compound, space group, case, functional, volume [Å³ per atom]
Hg2 Pb1 S4 Sn1, Pmmm, -, PET-MAD-S 1.6 (machine-learned potential), 23
As1 Bi1 In3 Na2 Rb1, P3m1, -, PET-MAD-S 1.6 (machine-learned potential), 34
Ti2PtAl3, Cmmm, -, r²SCAN, 15
Al6 K1, Pm-3m, -, N12, 34
Cr5 Rh1, P4/mmm, -, SevenNet-0 (machine-learned potential), 12
Al4 Co1 Rh2 Ru1, R-3m, -, HSE, 13
S3 Te1 Zn4, R3m, at 4 GPa, WC, 20
Li1 O2 Sb1, P4/nmm, -, r²SCAN, 13